With DFT-r2SCAN, we obtain for monoclinic CoPd₄In₃ (P2/m, monoclinic) a volume of 16.5 A^3/atom.

Calculations on rhombohedral MgCd₂Hg₂S₅ (R3m, rhombohedral) (at p = 6 GPa) with PET-OMat-S (machine-learned potential) yield a volume of 23.5 A^3/atom.